Within PBEsol+D3(BJ), orthorhombic AlGaSe3 [Cmc21, orthorhombic] (+2.4% equibiaxial strain in (010)) is found to have a computed smallest direct gap of 1.411 eV.

Within r2SCAN, monoclinic SnSi3Se8 [C2, monoclinic] is found to have a computed smallest direct gap of 2.049 eV.